Compound  Case  Method  Remark  Result
gas-phase reaction Mo(cyclo[CH2CHCHCHCHCHCH])(CO)2 + Si(OH)(CH3)(OSiH3)2 → MoH(cyclo[CH2CHCHCHCHCHCH])(OSi(CH3)(OSiH3)2)(CO)2  second reactant: a molecular model of a silanol beside a methyl; surface modeled: a low-k organosilicate  PW6B95-D3(BJ)//ωB97X-D3(BJ)  not checked against measurements  H(TS) − H(separated reactants) at 298 K on the singlet (S = 0) surface -4.5 kJ mol⁻¹
gas-phase abstraction Ti(CH3)2Cp2 + H → Ti(CH2)(CH3)Cp2 + H2  -  PBE0-D3(BJ)//ωB97X-D3(BJ)  the same calculation in ωB97M-V missed its lab check on activation energies  enthalpy barrier at 298 K with respect to the free reactants on the doublet potential energy surface 5.9 kJ mol⁻¹
WCl4I + HI → WCl3I2 + HCl (gas-phase protonolysis)  -  PW6B95-D3(BJ)//ωB97X-D3(BJ)  the same calculation in ωB97M-V missed its lab check on activation energies; strong spin-orbit coupling is left out  enthalpy barrier at 298 K with respect to the free reactants on the doublet potential energy surface 9.8 kJ mol⁻¹
HfF4 + PH3 → Hf(PH2)F3 + HF (gas-phase protonolysis)  -  PBE0-D3(BJ)//ωB97X-D3(BJ)  the same calculation in ωB97M-V missed its lab check on activation energies; the saddle lies below the separated products  H(TS) − H(separated reactants) at 298 K on the singlet (S = 0) surface 124.4 kJ mol⁻¹
gas-phase ligand-exchange reaction SiBr4 + AlI3 → SiBr3I + AlBrI2  -  PBE0-D3(BJ)//ωB97X-D3(BJ)  not checked against measurements  H(TS) − H(separated reactants) at 298 K on the singlet (S = 0) surface 53.8 kJ mol⁻¹
gas-phase Ni(dmap)2 + CH3 ⟶ Ni(CH3N(CH3)CH2C(CH3)O)(dmap) + CH4  dmap: 1-dimethylamino-2-propoxide  PBE0-D3(BJ)//ωB97X-D3(BJ)  the same calculation in ωB97M-V missed its lab check on activation energies  enthalpy barrier at 298 K with respect to the free reactants on the doublet potential energy surface 3.8 kJ mol⁻¹
WOF4 + CH3CH2OH → WO(CH3CH2O)F3 + HF (gas-phase protonolysis)  -  PW6B95-D3(BJ)//ωB97X-D3(BJ)  the same calculation in ωB97M-V missed its lab check on activation energies  H(TS) − H(separated reactants) at 298 K on the singlet (S = 0) surface -3.5 kJ mol⁻¹
the gas-phase protolysis Ru(acac)2(CO)2 + HCl → Ru(acac)Cl(CO)2 + Hacac  Hacac: acetylacetone (enol), acac: acetylacetonate  PBE0-D3(BJ)//ωB97X-D3(BJ) (ωB97X-V for some structures)  the same calculation in ωB97M-V missed its lab check on activation energies  H(TS) − H(separated reactants) at 298 K on the singlet (S = 0) surface 65.1 kJ mol⁻¹
the gas-phase oxygen transfer RhCl(PF3)2 + N2O → RhOCl(PF3)2 + N2  -  r2SCAN-D4//ωB97X-D3(BJ)  the same calculation in ωB97M-V missed its lab check on activation energies; spin-contaminated; a lower saddle may exist; a far lower saddle may exist  H(TS) − H(separated reactants) at 298 K on the singlet (S = 0) surface 124.1 kJ mol⁻¹
RhClI2 + HI → RhI3 + HCl (gas-phase protonolysis)  -  ωB97M-V//ωB97X-D3(BJ)  this method missed its lab check on activation energies; a ground state's spin is unsure  H(TS) − H(separated reactants) at 298 K on the singlet (S = 0) surface -32.0 kJ mol⁻¹
the gas-phase protolysis Ti(OH)I3 + H2O → Ti(OH)2I2 + HI  -  PW6B95-D3(BJ)//ωB97X-D3(BJ)  the same calculation in ωB97M-V missed its lab check on activation energies; a structure keeps a stray imaginary mode  H(TS) − H(separated reactants) at 298 K on the singlet (S = 0) surface 35.3 kJ mol⁻¹
the gas-phase protolysis Mo(NH2)Cl4 + NH3 → Mo(NH2)2Cl3 + HCl  -  ωB97M-V//ωB97X-D3(BJ)  this method missed its lab check on activation energies  enthalpy barrier at 298 K with respect to the free reactants on the doublet potential energy surface 23.1 kJ mol⁻¹